{"formula": "Sr3CaFePtO8", "sg": "Amm2, no. 38", "xc": "CHGNet 0.3.0 (machine-learned potential)", "remark": "doubtful: the cell and its end members may not have kept one structure", "energy relative to the composition-weighted average of Sr4FePtO8 and Ca4FePtO8 in their Cmmm forms [meV/atom]": 4.462}